DFT results

With r²SCAN+rVV10, we obtain for the etch step H(g) → H (on the site's own Si), with the surface's Ge-Si parted (the first reaction of H• near the Si-Ge dimer bond of (*Ge)(*GeH)(*Si)SiH) on Si₀.₅Ge₀.₅(100)(2×1) with one H per dimer atom (site with one Si atom initially bonded to one H (1.49 Å), one Si (2.36 Å) and two Ge (2.40, 2.45 Å), 1.22 nm² surface cell) (remark: this method missed its lab check on barriers; another bond may react more easily; no saddle was found; one random arrangement of the alloy; semilocal DFT tends to lower or remove radicals' barriers) an activation barrier (from the start of the path) of 0.00 eV.
With transition-state theory on optB88-vdW//r²SCAN+rVV10, we obtain for C6H6 adsorbed on methylated amorphous SiO₂ with 2.8 Si-CH₃/nm² and 1.4 OH/nm² (model of SiOCH) (surface cell area 1.45 nm², p = 10 Pa) (remark: not checked against measurements; one patch of a glass that a learned potential made; the slab may have a lower form) a log10 of the equilibrium fractional coverage by the intact molecule, ignoring reactions (250 °C) of -4.5.
Calculations on a full inhibitor layer of octylphosphonic acid (bound by OctPO3H2 + NH2* → PC8H18O3* + NH3) on amorphous Si3N4 with 4.3 NH2 and 4.3 NH per nm² (1.16 nm² cell, 4.3 molecules per nm²) with r²SCAN+rVV10 (remark: one patch of a glass that a learned potential made; the slab has a lower form) yield a highest occupied level of the slab (relative to vacuum) of -6.05 eV and a lowest unoccupied level of the slab (relative to vacuum) of -1.99 eV.
With rev-vdW-DF2, we obtain for COS adsorbed on bare cubic TaN(100), distorted (coverage 0.65 per nm², intact) (remark: the same calculation in r2SCAN+rVV10 missed its lab check; the thin slab distorts; the surface is metastable, as it has a lower form; a bond of the surface opens) an adsorption energy (negative if bound) of -2.32 eV.
Calculations on the second saddle point on the pathway for aqueous-phase Si–N cleavage by HCl in a Si(NH₂)₃–NHSiH₃ cluster representing silicon nitride (3 further explicit waters, etchant at 1 mol/L, its parts already together, associative path; at this point: Si-N breaks) with B3LYP-D4/C-PCM yield a Si-N distance (bond to the leaving group) of 2.789 Å and a magnitude of the imaginary frequency of 56 cm-1.
With optB88-vdW//r²SCAN+rVV10, we obtain for the reaction [S]* + Mo(CO)6 → [S]Mo(CO)5* + CO at a full inhibitor layer of benzenethiol (bound by PhSH → C6H5* + S* + ½ H2; 2.0 per nm²) on clean W(110) (1.48 nm² of surface per supercell) (remark: not checked against measurements; from a constrained structure, not a true saddle) a transition-state energy (relative to the separated reactants) of -0.46 eV and an activation barrier (from the adsorbed state) of 0.18 eV.
With optB88-vdW//r²SCAN+rVV10, we obtain for the reaction SiHCl3 → SiHCl2* + Cl* on clean germanium (100) surface with p(2×2) ordering of buckled dimers (1.28 nm² of surface per supercell) (remark: not checked against measurements) a reaction energy (from the separated reactants to the adsorbed products) of -1.48 eV.
With transition-state theory on r²SCAN+rVV10, we obtain for the reaction [C8H17S]* + MoO2Cl2 → Cl* + [C8H17S]MoO2Cl at a full inhibitor layer of 1-octanethiol (bound by OctSH + OH* → C8H17S* + H2O; 4.5 per nm²), less one molecule per cell, on a-Al₂O₃ slab with 7.2 surface OH per nm² (surface cell area 1.11 nm², p = 10 Pa) (remark: not checked against measurements; one patch of a glass that a learned potential made; the slab has a lower form; with estimated vibrations) a Arrhenius activation energy of desorption of the gaseous product (400 °C) of 1.14 eV, a log10 of the prefactor of desorption of the gaseous product in s⁻¹ (400 °C) of 19.4 and a log10 of the rate constant of desorption of the gaseous product in s⁻¹ (400 °C) of 10.9.
With transition-state theory on rev-vdW-DF2//r²SCAN+rVV10, we obtain for bis(ethylcyclopentadienyl)ruthenium adsorbed on a full inhibitor layer of acetic acid (bound by AcOH → C2H3O2* + ½ H2; 6.8 per nm²), less one molecule per cell, on clean Co(0001) (surface cell area 1.47 nm², p = 10 Pa) (remark: not checked against measurements; with estimated vibrations) a log10 of the equilibrium fractional coverage by the intact molecule, ignoring reactions (250 °C) of -7.0.
With LAK + Landauer transport, we obtain for the (213̄4) twin-matrix interface in HCP ruthenium (remark: the same calculation in r2SCAN missed its lab check) a specific resistance of 0.635 fΩ m², a mean electron reflection probability of 52.2 % and a Landauer conductance per area of 0.8228 ×10¹⁵ S/m².
With rev-vdW-DF2, we obtain for atomic Mo adsorbed on Mo(111) a shortest bond from adsorbate Mo to surface Mo of 2.41 Å.
Calculations on the gas-phase reaction SrF2 → SrF + F with a collision-limit estimate on ωB97M-V//PBE0-D3(BJ) (remark: not checked against measurements) yield a log10 of an upper bound on the high-pressure rate constant in s⁻¹ (200 °C) of -47.6, a log10 of an upper bound on the high-pressure rate constant in s⁻¹ (300 °C) of -36.5 and a log10 of an upper bound on the high-pressure rate constant in s⁻¹ (400 °C) of -28.7.
Calculations on a surface O atom (bonded to H and 2 Ta; 1.8 Å below the surface's top heavy atom; one of 2 alike) of amorphous Ta₂O₅ surface with OH at an areal density of 4.7 nm⁻² with r²SCAN ΔSCF on r²SCAN+rVV10 geometries (remark: its lab check passed, but had no case like this; one small patch, and a learned potential made the glass; the surface is metastable, as it has a lower form) yield a core-level O 1s binding energy (from the vacuum level, calibrated to one measured line) of 536.95 eV, a core-level O 1s binding-energy shift (relative to the substrate's own line) of 1.72 eV, an initial-state part of the O 1s shift (relative to the substrate's own line) of 0.64 eV and a final-state (screening) part of the O 1s shift (relative to the substrate's own line) of 1.08 eV.
Calculations on O vacancy near the amorphous Al₂O₃/amorphous In₃GaZn₂O₈ interface (d = 1.4 Å from interface 2 into a-In₃GaZn₂O₈, first shell 1 Ga / 2 In / 1 Zn) with TASK (remark: one site in one model; a metastable level in HSE06; the glass itself may hold the carrier; not converged with the cell's size; a lower structure may be missing; the same calculation in HSE06 missed its lab check) yield a transition level above valence band of amorphous In3GaZn2O8 (+2/+1) of 1.64 eV.
With PBEsol at r²SCAN's lattice, we obtain for the Nᵢ–Nᵢ pair in m-hafnium dioxide (charge state -2, 3-fold coordinated O site, C1 symmetry) a bond length N-N (at the defect) of 1.243 Å.
Calculations on the SCl + Cl⁺ + 2e⁻ channel in the electron ionization of gas-phase SCl₂ with PBE0-D3(BJ)//ωB97X-D3(BJ) (remark: not checked against measurements) yield a thermochemical threshold energy at 0 K of 15.58 eV.
Calculations on Si on In's site next to interstitial O in bixbyite In2O3 (space group Ia-3) (in its lowest form at each charge) with DD-r²SCAN (remark: not checked against measurements) yield a relaxation volume (charge +2, Fermi level at the valence band top) of -3.0 Å³ and a relaxation volume (charge +2, Fermi level at the conduction band bottom) of 8.4 Å³.
With transition-state theory on r²SCAN+rVV10, we obtain for the reaction Si-O + HF → Si-F + H-O of one molecule with one Si-O bond in MgSiO₃ in non-crystalline form (for cleavage of one typical Si–O bond of length 1.61 Å, Si center bound to 4 O, departing O bound to 2 Si and 1 Mg, angles at O of 126° and 130° to the bond) (remark: not checked against measurements; a learned potential made the glass; other bonds change too; the search is unsure in glasses with a metal; includes the molecule's move from another atom, where it may react more easily; the attacked bond doesn't fully break; a higher saddle may lie on the way; no tunnelling or back reaction) a log10 of the rate constant in s⁻¹ (once the molecule is beside the bond, 400 °C) of 1.8 and a log10 of the rate constant in s⁻¹ (once the molecule is beside the bond, 900 °C) of 6.8.
Calculations on an In atom (bonded to 5 O; to 6 O without the defect; 2.33 Å from the defect) at an O vacancy (charge +2; the missing O was bonded to 1 In, 2 Ga and 1 Zn; nearest metals In at 2.3 Å, Zn at 2.3 Å, Ga at 2.4 Å, Ga at 2.7 Å and Ga at 2.9 Å) in am-InGaZnO₄ with LAK on r²SCAN geometries (remark: such values missed their lab check, which had only other elements; a learned potential made the glass; includes a lasting rearrangement of the glass) yield a quadrupole coupling C_Q of ¹¹⁵In of 232 MHz.
Calculations on an I atom (bonded to 2 Ni and 2 Al of the surface) of reacted TiI4 (split into I3Ti (on Ni) and I (on Al and Ni)) on bare NiAl (110) substrate (θ = 1.08 nm⁻²) with PBEsol ΔSCF on r²SCAN+rVV10 geometries (remark: its lab check passed, but had no case like this; other products may be lower) yield a core-level I 3d5/2 binding energy (from the Fermi level, calibrated to one measured line) of 619.96 eV.
With r²SCAN on r²SCAN+rVV10 geometries, we obtain for a B atom (bonded to 4 H and B; one of 2 alike) of gaseous diborane (B2H6) (one molecule in free space) a Bader charge of B (ground state) of 1.85 e and a Bader charge of B (with the core hole, counting its charge) of -0.02 e.
With r²SCAN+rVV10, we obtain for the reaction Al* + F* + Al(CH3)3(g) → Al(CH3)* + AlF(CH3)2(g) at a top Al atom (originally bonded to 5 F) on amorphous AlF₃ (a-AlF₃) (periodic surface cell, 1.39 nm² in area) (remark: not checked against measurements; one site of one small amorphous model) a reaction energy of the ligand's uptake of -0.22 eV.
Calculations on a Zn atom (bonded to 6 O; 2.97 Å from the defect) at interstitial H (charge +1; as a hydroxyl; nearest metals Ga at 2.3 Å, Ga at 2.3 Å, Zn at 2.7 Å, In at 2.8 Å and Zn at 3.0 Å) in amorphous In-Ga-Zn-O (In:Ga:Zn = 2:1:2) with r²SCAN (remark: such values missed their lab check; a learned potential made the glass) yield a quadrupole coupling C_Q of ⁶⁷Zn of 7.5 MHz and a field-gradient asymmetry η of 0.08.
Calculations on vacancy-mediated Ru diffusion in trigonal diniobium nitride (space group #162) (on the Nb sublattice, in a pair with one Nb vacancy) with r²SCAN (remark: a structure wasn't relaxed in its final electronic state) yield a Bader charge of Ru (in the lowest state) of -0.22 e, a magnetic moment of Ru (in the lowest state) of 0.0 μB, a relaxation volume (in the lowest state) of -7.2 Å³ and a shortest Ru-N distance (in the lowest state) of 2.08 Å.